First-principles data

bare m-HfO2(001) surface, ordered monolayer of the thiol C11H24OS (R-SH → RS* + H*, R = 11-hydroxyundecyl, H* on a surface anion), 3.79 molecules per nm², 1 per cell / rev-vdW-DF2 (remark: this kind of calculation missed its lab check) / d_SAM (top uncoated-surface atom to top adsorbate atom, excl. H) 11.1 Å
hydroxylated α-Al2O3(0001), with 15.3 bridging OH per nm², ordered monolayer of the aminosilane C15H35NSi (O-H* + R-SiMe2(NMe2) → O-SiMe2R* + HNMe2, R = undecyl), 2.04 molecules per nm², 2 per cell / rev-vdW-DF2 (remark: this kind of calculation missed its lab check) / d_SAM (top uncoated-surface atom to top adsorbate atom, excl. H) 9.6 Å
bare (111)-oriented copper surface, ordered monolayer of the sulfonic acid C4H10O3S (R-SO3H → RSO3* + ½ H2, R = butyl), 3.64 molecules per nm², 1 per cell / rev-vdW-DF2 (remark: this kind of calculation missed its lab check) / d_SAM (top uncoated-surface atom to top adsorbate atom, excl. H) 6.5 Å
bare (110)-oriented tungsten surface, ordered monolayer of the sulfonic acid C12H26O3S (R-SO3H → RSO3* + ½ H2, R = dodecyl), 4.04 molecules per nm², 2 per cell / rev-vdW-DF2 (remark: this kind of calculation missed its lab check) / d_SAM (top uncoated-surface atom to top adsorbate atom, excl. H) 14.2 Å